With r²SCAN molecular dynamics, we obtain for the recoil ejection of Hf from the surface of S-substituted reconstructed clean monoclinic HfO2(001), with 2.8 S per nm² on O sites (kick along the outward normal to the Hf atom, which has 4 Hf-O and 2 Hf-S bonds to the surface and lies 1.16 Å below the highest atom, 1.06 nm² cell at 0 K, one trajectory after a recoil of 16.98 eV, the departing fragment being the kicked atoms with any ligands that hung on them, less any that have broken away) a M_frag (atomic spheres) at 13.77 fs of 0.00 μ_B, a M_frag (atomic spheres) at 25.47 fs of 0.00 μ_B, a M_frag (atomic spheres) at 40.96 fs of 0.00 μ_B, a M_frag (atomic spheres) at 58 fs of 0.00 μ_B, a M_frag (atomic spheres) at 72.98 fs of 0.00 μ_B and a M_frag (atomic spheres) at 93.98 fs of 0.00 μ_B.
With LAK on r²SCAN geometries, we obtain for an O atom (bonded to 4 Zn; 3.35 Å from the defect) at an O vacancy (charge +2; the missing O was bonded to 1 In and 3 Zn; nearest metals Zn at 2.4 Å, Zn at 2.5 Å, Zn at 2.7 Å, Zn at 3.1 Å and In at 3.1 Å) in amorphous In-Zn oxide (In:Zn = 1:5) (remark: such values missed their lab check; a learned potential made the glass; includes a lasting rearrangement of the glass) a ¹⁷O quadrupolar coupling constant C_Q of 2.36 MHz.
Calculations on the adsorbed product of the step O-HfCl3* + AcOH → O-HfCl2(OAc)* + HCl (earlier: HfCl4 binds at O-H and loses Cl as HCl) on OH-terminated α-cristobalite SiO2(101) bearing 4.9 single Si–OH groups per square nanometer (adsorbed at an areal density of 0.61/nm²) with r²SCAN on r²SCAN+rVV10 geometries (remark: the product may have lower forms) yield a vacuum level with the adsorbate relative to that of the adsorbate-free surface of 0.15 eV.
Calculations on scandium diffusion by exchange with a vacancy in ruthenium (P6_3/mmc) (replacing ruthenium, with a ruthenium-site vacancy as its partner) with PBEsol on r²SCAN geometries (remark: not checked against measurements) yield a migration barrier in all three dimensions of 2.33 eV, a highest saddle-point energy for solute jumps, relative to the most stable solute–vacancy pair of 0.37 eV and a solute–vacancy binding energy (positive = attractive) of 0.40 eV.
With PBEsol on HSE06 geometries, we obtain for the S_Si–Te_Si pair in silicon (charge +1, spin 1/2, about Cs symmetry, nucleus: Si with 4 Si at 2.35 to 2.37 Å, 5.87 Å from the atom with the most spin, mean of 2 alike) (remark: probably depends on the cell's size; sensitive to the k-mesh) an atomic spin population (Voronoi partitioning) of 0.007 electrons.
Calculations on the C_N–Vac_N pair in beta-silicon nitride (first N site 3-coordinate by Si, mean 1.74 Å, second N site 3-coordinate by Si, mean 1.74 Å, spin-only moments 1 μB (charge -1) and 0 μB (charge -2), charge -1 in a higher-lying local minimum) with HSE06 + one-dimensional multiphonon theory (remark: the pair isn't bound at some charges; depends on where the coupling is taken; such values missed their lab check badly, and real capture can be far faster) yield a direct non-radiative multiphonon capture cross-section for electrons at room temperature, defect initially in charge state -1 of 1.5e-21 cm², a direct non-radiative multiphonon capture cross-section for electrons at 150 K, defect initially in charge state -1 of 9.8e-23 cm², a direct non-radiative multiphonon capture cross-section for electrons at 450 K, defect initially in charge state -1 of 9.9e-21 cm², an electron trapping coefficient at room temperature via direct multiphonon emission, trap charge state -1 prior to capture of 2.1e-14 cm³/s and an activation energy of the electron capture cross-section near 300 K, charge state -1 of 0.11 eV.
With CCSD(T) with measured sublimation enthalpies, we obtain for the reaction Rh(acac)(cod)(g) + 67/6 O3(g) → Rh(s) + 13 CO2(g) + 19/2 H2O(g) (acac: acetylacetonate, cod: 1,5-cyclooctadiene) a reaction enthalpy at 298 K of -91.07 eV.
Calculations on the Si_Al–Y_Al pair in aluminum nitride (charge 0, spin 1/2, about C1 symmetry, nucleus: Al with 4 N at 1.87 to 1.90 Å, 3.13 Å from the atom with the most spin) with DFT-HSE06 yield a ²⁷Al quadrupolar coupling constant of -2.42 MHz, a η_EFG of 0.69, an atomic spin population (Voronoi partitioning) of 0.015 electrons, a net s-electron spin within the atom's projector augmented-wave sphere of 0.004 electrons, a p-orbital spin population in the atom's PAW sphere of 0.004 electrons and an atomic d spin population ρ_d (PAW sphere) of 0.002 electrons.
With r²SCAN with a full core hole, we obtain for an O atom (neighbours Zn at 2.06 Å (which has 4 O), In at 2.13 Å (5 O), In at 2.13 Å (5 O), In at 2.19 Å (6 O)) in amorphous In-Ga-Zn oxide (In:Ga:Zn = 2:2:1) (defect-free, quenched sample 5, 1 eV broadening, energy scale calibrated to ZnO's measured peak) (remark: such values missed their lab check; a learned potential made the glass) a leading-edge position of the O K-edge XAS at σ_abs = 0.25 Mb of 531.80 eV, an intensity-weighted mean energy of the O K-edge absorption (528–548 eV) of 538.24 eV, an energy of the 1st of 2 peaks in the oxygen K-edge X-ray absorption spectrum of 533.3 eV and a position of the 2nd of 2 oxygen K-edge absorption peaks of 536.3 eV.
Calculations on the removal of one surface atom as SiF4(g) on HF-covered 4H-SiC(11-20) (7.5 HF per nm², starting from the bare surface) (surface unit cell of 1.07 nm²) with RPBE//r²SCAN+rVV10 (remark: not checked against measurements; an upper bound) yield a removal energy at the easiest site found, with any ligands taken from the surface of 8.21 eV.
Calculations on a Pt_Al center in α-alumina (R-3c) (charge 0, spin 1/2, about C1 symmetry, nucleus: O with 3 Al at 1.80 to 1.92 Å and 1 Pt at 2.14 Å, 2.14 Å from the atom with the most spin) with DFT-HSE06 yield a p-orbital spin population in the atom's PAW sphere of 0.117 electrons.
Calculations on an unsupported (001) film with a thickness of 3.66 nm, made of zirconium trialuminide (I4/mmm) (D0₂₃ structure, 25 atomic layers, Al-terminated on both faces with the cut 2.14 Å above the next Al/Zr layer, 300 K, current along [010], projected onto atomic spheres) with DFT-r2SCAN yield a fraction of the ballistic conductance carried by layer 13 from the top (Al) of 1.9 %.